Computed values

| Formula | Space group | Case | Method | Perpendicular strain ε_⊥ along the (0001) normal [%] |
|---|---|---|---|---|
| AgZnIn2 | R-3m | biaxial ε_∥ = +1.2%, (0001) plane | DFT (r2SCAN) | -1.069 |
| Ge2Ga2S5 | P-3m1 | biaxial ε_∥ = -1.2%, (0001) plane | r2SCAN+rVV10 | 0.967 |
| rhombohedral perovskite LaCuO3 | - | biaxial ε_∥ = +1%, (0001) plane | DFT (r2SCAN) | -0.828 |
| CdZn2BiSb | P-3m1 | biaxial ε_∥ = -1%, (0001) plane | DFT (r2SCAN) | 0.834 |
| In3Ga5Se5S3 | P3m1 | biaxial ε_∥ = -1.5%, (0001) plane | r2SCAN+D3(BJ) | 0.930 |
| hexagonal Laves phase YOs2 | - | biaxial ε_∥ = +1.2%, (0001) plane | DFT (r2SCAN) | -1.612 |
| Rh2RuAl4 | R3m | biaxial ε_∥ = -1%, (0001) plane | DFT (r2SCAN) | 0.446 |
| GeSb4S7 | P-3m1 | -0.75% biaxial strain in the (0001) plane | r2SCAN+rVV10 | 0.719 |
| W2MoSe6 | P-6m2 | +0.75% biaxial strain in the (0001) plane | HSE06+D3 | -0.280 |
| Ge2S3H2 | R-3 | biaxial ε_∥ = +1.5%, (0001) plane | HSE06+D3 | -1.340 |
| hexagonal VB2 | - | biaxial ε_∥ = -2.4%, (0001) plane | DFT (r2SCAN) | 1.200 |
| Zr2SiC | P63/mmc | biaxial ε_∥ = -0.5%, (0001) plane | DFT (r2SCAN) | 0.368 |
| Ti3STe5 | P3m1 | +1% biaxial strain in the (0001) plane | r2SCAN+D3(BJ) | -0.734 |
| 36H-SiC | - | biaxial ε_∥ = -0.5%, (0001) plane | DFT (PBEsol) | 0.109 |
| Sr2CuO2I | R-3m | -1.6% biaxial strain in the (0001) plane | hybrid DFT (HSE06) | 1.106 |
| Nb4W2CoNi | R-3m | biaxial ε_∥ = -1%, (0001) plane | DFT (r2SCAN) | 1.123 |
| Ti2ZnN | P63/mmc | +2% biaxial strain in the (0001) plane | DFT (r2SCAN) | -1.040 |
| Ga4Al2As3Sb3 | P3m1 | biaxial ε_∥ = +3%, (0001) plane | DFT (r2SCAN) | -1.370 |
| W2MoS2Se2Te2 | P3m1 | biaxial ε_∥ = -1.5%, (0001) plane | r2SCAN+D3(BJ) | 0.530 |
| WAu5 | P-62m | biaxial ε_∥ = -1.2%, (0001) plane | DFT (r2SCAN) | 1.213 |
| InAl5N6 | P3m1 | -3% biaxial strain in the (0001) plane | DFT (r2SCAN) | 1.548 |
| In2Ga5P6Sb | R3m | biaxial ε_∥ = +0.75%, (0001) plane | hybrid DFT (HSE06) | -0.316 |
| SrAuAs | P-6m2 | biaxial ε_∥ = -1.2%, (0001) plane | DFT (r2SCAN) | 0.709 |
| Ge6SiC | P3m1 | -3.6% biaxial strain in the (0001) plane | DFT (r2SCAN) | 1.298 |
| PdPbI6 | R-3m | biaxial ε_∥ = +1.5%, (0001) plane | DFT (r2SCAN) | -0.714 |
| HfPdSb | P-62m | biaxial ε_∥ = -0.5%, (0001) plane | DFT (r2SCAN) | 0.653 |
| TiV2NiSi2 | R-3m | biaxial ε_∥ = -4.5%, (0001) plane | DFT (r2SCAN) | 5.190 |
| Sn3Ge2Si | P3m1 | biaxial ε_∥ = -1.5%, (0001) plane | DFT (r2SCAN) | 0.788 |
| Hf3Ru4Zn | R-3m | biaxial ε_∥ = +2%, (0001) plane | DFT (r2SCAN) | -1.587 |
| hexagonal ZrO | P-62m | biaxial ε_∥ = +0.5%, (0001) plane | DFT (r2SCAN) | -0.346 |
| Nb3CrC3 | R3m | biaxial ε_∥ = +1.5%, (0001) plane | DFT (r2SCAN) | -0.982 |
| NbGeC2 | P3m1 | biaxial ε_∥ = -1%, (0001) plane | DFT (r2SCAN) | 0.576 |